{"compound": "a-InZnO (In:Zn = 1:3)", "system": "In atom (with a share of the trapped electrons; neighbours O at 2.14, 2.15, 2.26 and 2.42 Å; nearest metal In at 2.84 Å; 2.02 Å from the defect) at an O vacancy holding one H (charge -1; as H on metal; the missing O was bonded to 3 In and 1 Zn; nearest metals In at 1.6 Å, In at 2.0 Å, Zn at 2.3 Å, In at 2.7 Å and In at 3.6 Å)", "method": "DFT (r2SCAN)", "remark": "not checked against measurements; a learned potential made the glass; it may ionize in a larger cell; metals trap two of the electrons, and in HSE06 such forms are almost never as stable as charge +1; without the cell's charged background, about 0.2 eV higher per unit of positive charge; with the core hole its sign may differ", "initial-state In 1s core-level binding energy shift relative to the In average in the defect-free film [eV]": 0.04, "defect-induced initial-state shift in the In 1s binding energy of the same atom [eV]": -0.02}
{"compound": "hydroxylated bixbyite In2O3(111), with 3.4 bridging OH per nm²", "system": "reaction O-H* + (O)2InMe* → (O)3In* + CH4 (later ligand exchange; following O-H* + InMe3 → O-InMe2* + CH4 and then O-H* + O-InMe2* → (O)2InMe* + CH4; the grafted In is bonded to three O of the surface), 1.78 nm² cell", "method": "r2SCAN+rVV10", "remark": "charge probably enters the slab's conduction band, so it's sensitive to the k-mesh and method; may be largely strain", "In-O bond length of the newly formed bond in the product [Å]": 1.92}
{"compound": "galena (lead sulfide)", "space_group": "Fm-3m, cubic", "system": "Cd dopant on a Pb site, best-case growth conditions for incorporation, μ_Cd = -0.23 eV and μ_Pb = 0 eV with the elemental standard states as zero", "method": "r2SCAN+rVV10 with HSE06 band edges", "remark": "not checked against measurements", "formation energy at the VBM for charge state 0 [eV]": 0.31, "formation energy (EF = Eg/2) [eV]": 0.31}
{"compound": "N vacancy near the interface of Si3N4 on polar Al0.25Ga0.75N surfaces", "system": "5.8 Å into the Al0.25Ga0.75N from interface 2, the N face, (000-1), of Al0.25Ga0.75N against Si3N4, total charge +2, reaction: H in the N vacancy → the vacancy + H on a nearby anion", "method": "r2SCAN + transition-state theory with a kT/h prefactor", "remark": "one path at one site in one model; the products have a lower arrangement; not checked against measurements", "log10 of the backward rate constant in s⁻¹, including ZPE correction, at 125 °C": 6.8, "log10 of the backward rate constant in s⁻¹, including ZPE correction, at 400 °C": 9.5}
{"compound": "titanium nitride (TiN)", "space_group": "Fm-3m, cubic", "system": "ordered alloy with oxygen at a site fraction x = 1/8 on the nitrogen sublattice, neutral Ti8N7O cell of symmetry Fm-3m", "method": "DFT (r2SCAN)", "remark": "good to about 1 Å³", "ΔV per O atom vs. the undoped host [Å³]": 0.9}
{"compound": "Ga7AlAs8", "space_group": "F-43m", "system": "interstitial Ru, an ordered alloy, with the pure elements as reservoirs", "method": "r2SCAN with HSE06 band edges", "remark": "a lower state may be missing; not checked against measurements", "formation energy (EF = Eg/2) [eV]": 2.72, "favoured charge state with the Fermi energy at the middle of the band gap [e]": 0.00}
{"compound": "intermediate in the gas-phase ligand-exchange reaction IrF6 + Al(N(CH3)2)3 → Ir(N(CH3)2)F5 + Al(N(CH3)2)2F", "system": "quartet, whose only reacting bonds are the old Al-N and the new Al-F", "method": "ωB97X-D3(BJ)", "remark": "spin-contaminated", "distance between the Al and F atoms that become bonded in the reaction [Å]": 1.72, "Mayer bond order of the Al–F bond formed in the reaction": 1.02}
{"compound": "bare AlN(10-10)", "system": "surface Al atom (bonded to 3 N, and to N of the adsorbate; level with the adsorbate-free surface's top heavy atom) beside reacted SiH3(NMe2) (split into C2H8NSi (on Al and N) and H (on Al)), coverage 1.08 per nm²", "method": "PBEsol ΔSCF on r2SCAN+rVV10 geometries", "remark": "its lab check passed, but had no case like this; other products may be lower", "Al 2p3/2 CLS relative to the substrate component [eV]": 0.22}
{"compound": "a 3-atom Re cluster on Ir(111)", "system": "lowest form found, unreacted with the surface", "method": "DFT (PBEsol)", "remark": "the same calculation in r2SCAN+rVV10 missed its lab check", "island binding energy per atom with respect to well-separated adatoms (> 0 if bound) [eV]": 0.80, "adatom detachment energy (one atom, final state an isolated adatom) [eV]": 1.67, "excess energy per atom relative to the bulk metal [eV]": 1.67, "average binding energy per atom of the supported cluster, free-atom reference (positive = bound) [eV]": 7.11}
{"compound": "beta-Si3N4(0001) covered with 6.0 NH2 and 6.0 NH per square nanometre, then with 0.7 HF per square nanometre added", "system": "recoil ejection of SiF(NH2) from the surface, whole SiF(NH2) group kicked along the outward surface normal, 2 Si–N bonds to the surface, group's Si atom 1.57 Å below the topmost atom, 1.50 nm² cell, 0 K", "method": "DFT (r2SCAN)", "mean Bader charge ⟨q_N⟩ of its bonding partners before the recoil [e]": -2.00}
{"compound": "monoclinic hafnium oxide", "space_group": "P2_1/c, monoclinic", "system": "pair made of a Ca dopant on a Hf site and a W dopant on a Hf site, charge -2, spin 1, about C1 symmetry, nucleus: W with 7 O at 1.97 to 2.21 Å, part of the defect and with the most spin", "method": "r2SCAN on HSE06 geometries", "remark": "transition-metal guests' couplings missed their lab check; the orbital term is left out, and may be large; the isotropic part lacks core polarization; in a test radical the isotropic part was over 25% off the all-electron value", "dipolar hyperfine constant T(¹⁸³W) (A∥ = A_iso + 2T) [MHz]": 9.02}
{"compound": "gas-phase dissociative electron attachment e⁻ + MgPhCl → MgPh⁻ + Cl", "method": "ωB97M-V//ωB97X-D3(BJ)", "remark": "not checked against measurements", "Eth (thermochemical, 0 K) [eV]": 3.72}
{"compound": "α-gallium nitride", "system": "pair made of a Ca dopant on a Ga site and a Fe dopant on a Ga site, minimum-energy configuration at every charge state", "method": "HSEsol", "remark": "not checked against measurements", "minimum eigenvalue of the elastic dipole tensor P(q = -1), electron chemical potential at the VBM (positive for a defect that expands the host) [eV]": 13.6, "middle eigenvalue of the elastic dipole tensor, charge state -1, EF at the valence band maximum (positive for lattice expansion) [eV]": 15.6, "largest principal value of the elastic dipole tensor in charge state -1 with the Fermi level at the VBM (positive for lattice expansion) [eV]": 16.1}
{"compound": "SiO2 on Si0.75Ge0.25(110) strained to Si", "system": "Si atom (bonded to 3 O at 1.62 to 1.64 Å and 1 Si at 2.41 Å; 1.2 Å from the defect's centre; 4.0 Å into the amorphous SiO2 from the interface) at an O vacancy (charge 0; 3.4 Å into the amorphous SiO2 from the interface) in a stack", "method": "PBEsol ΔSCF on HSE06 geometries", "remark": "atoms' shifts narrowly missed their lab check; one small model of the interface; the frozen core made Si's shifts 12% too large in test molecules", "Si 2p core-level shift relative to the same atom in the defect-free structure [eV]": -0.60, "Si 2p core-level shift in the initial-state approximation, with respect to the same atom in the absence of the defect [eV]": -0.11, "final-state term of ΔEB(Si 2p) relative to the same atom in the defect-free model [eV]": -0.49}
{"compound": "the aqueous cleavage of the Si-O bond of Si(OH)3-OH by water (helped by NH4⁺)", "system": "3 further explicit waters, etchant at 1 mol/L, associative path", "method": "ωB97M-V/SMD//B3LYP-D4", "remark": "this method missed its lab check", "ΔG‡ at 25 °C (maximum rise in G from the reactants or any prior minimum) [kJ mol⁻¹]": 91.1, "log10 of the Eyring rate constant per bond (s⁻¹) at 25 °C and 1 M etchant": -3.2, "common logarithm of the per-bond second-order rate constant k2 in L mol⁻¹ s⁻¹ (Eyring theory, 25 °C, infinite dilution)": -3.2}
{"compound": "Cl loss from SiHCl3* to form SiHCl2* and Cl* on the Si-terminated (112) facet of tetragonal-phase WSi2 already carrying 14.5 Si adatoms per nm²", "system": "lateral cell area: 1.24 nm²", "method": "optB88-vdW//rev-vdW-DF2", "remark": "the same calculation in rev-vdW-DF2 missed its lab check on clean surfaces' barriers; the surface itself rearranges; an adsorbed state may be short-lived; the search may have missed a lower arrangement of the layer; the saddle is mainly another motion than the bond's breaking", "reverse activation barrier from the separately adsorbed products [eV]": 1.91}
{"compound": "zincite (zinc oxide)", "system": "pair made of an Ag dopant on a Zn site and a Sn dopant on a Zn site, charge +2, spin 1/2, about C1 symmetry, nucleus: O with 2 Zn at 1.95 to 1.99 Å, 1 Ag at 2.08 Å and 1 Sn at 2.15 Å, 2.08 Å from the atom with the most spin", "method": "hybrid DFT (HSE06)", "Np↑ − Np↓ in the atom's PAW sphere [electrons]": 0.071}
{"compound": "hexagonal La2O3", "space_group": "P-3m1", "system": "Al on La's site next to N on O's site, charge +4, at a 4-fold site of O, C1 symmetry, local vibrational mode: the 5th highest of 6", "method": "DFT (r2SCAN)", "remark": "its lab check passed, but had no case like this", "harmonic vibrational wavenumber [cm-1]": 680}
{"compound": "hydroxylated α-Al2O3(0001), with 15.3 bridging OH per nm²", "system": "reaction O-H* + In(acac)3 → O-In(acac)2* + Hacac (first ligand exchange), 1.37 nm² cell", "method": "r2SCAN+rVV10", "remark": "not checked against measurements", "reactant adsorption energy (negative if bound) [eV]": -1.94, "E(separated products) − E(separated reactants) [eV]": -0.48, "reaction energy from separated reactants to separated products at the most favorable site found [eV]": -0.97, "reaction energy from isolated reactants to adsorbed products (before desorption) [eV]": -0.90, "energy cost of releasing the product molecule from the surface into the gas phase [eV]": 0.41}
{"compound": "interstitial O2 molecule in a-InGaZnO of composition In:Ga:Zn = 1:4:1", "method": "DFT (r2SCAN)", "remark": "a learned potential made the glass; not checked against measurements, and a related check on crystals missed", "standard deviation of the effective correlation energy (U) for sites next to voids [eV]": 0.47}
{"compound": "gaseous MnCp(CO)(PH3)", "system": "name: carbonyl(cyclopentadienyl)(phosphine)manganese", "method": "PBE0-D3(BJ)//ωB97X-D3(BJ)", "remark": "the singlet is spin-contaminated, so the true gap may differ much; a ground state's spin is unsure", "singlet energy relative to the triplet (without ZPE) [eV]": 0.40}
{"compound": "polar orthorhombic (Pca21) HfO2 with Si on 3.12% of the cation sites and Ce on 3.12% of the cation sites", "system": "zero stress, one Hf30SiCeO64 special quasirandom structure (SQS)", "method": "hybrid DFT (HSE06)", "remark": "not checked against measurements", "⟨ε∞⟩": 4.42}
{"compound": "ordered Hf0.5Zr0.5O2", "space_group": "Pc, monoclinic", "system": "pair made of a La dopant on a Hf site and a La dopant on a Zr site, polar orthorhombic phase, Hf and Zr in alternate (001) planes, charge -1, spin 1/2, about C1 symmetry, nucleus: O with 1 Hf at 1.99 Å, 1 Zr at 2.15 Å, 1 O at 2.26 Å and 1 La at 2.57 Å, 2.26 Å from the atom with the most spin", "method": "PBEsol on HSE06 geometries", "remark": "this charge is never the stable one; the defect's images may have set the spin's place", "a_iso(¹⁷O) [MHz]": -28.7, "anisotropic ¹⁷O hyperfine coupling constant b (A∥ = a + 2b) [MHz]": -56.4, "¹⁷O nuclear quadrupole coupling e²Qq/h [MHz]": -5.80, "∫(ρ↑ − ρ↓) dV over the atom's Voronoi cell [electrons]": 0.367}
{"compound": "ZnEt2 adsorbed on bare tetragonal W2N(001), of the β-Mo2N type", "system": "non-dissociative adsorption, θ = 0.68 nm⁻²", "method": "rev-vdW-DF2", "remark": "the same calculation in r2SCAN+rVV10 missed its lab check; the surface is metastable, as it has a lower form; at best metastable, as a reacted form is lower in r2SCAN+rVV10", "adsorption energy, negative when adsorption is favourable [eV]": -2.09}